With DD-RSH-CAM, we obtain for a W dopant on a Cd site (WCd) in wurtzite CdS (P6₃mc, no. 186) (remark: spin-orbit coupling matters here, and is left out; less sure for a partly filled d or f shell; a charge may not be stable) a transition level above valence band (+4/+3) of 0.11 eV and a transition level below conduction band (+4/+3) of 2.70 eV.

Calculations on an In atom (bonded to 6 O at 2.07 to 2.42 Å) in amorphous ternary oxide containing indium and zinc in a mole ratio of 5 to 1 (defect-free, melt-quenched sample 1) with HSE06 on r²SCAN geometries (remark: such values missed their lab check, which had only other elements; a learned potential made the glass) yield a quadrupole coupling C_Q of ¹¹⁵In of 201 MHz.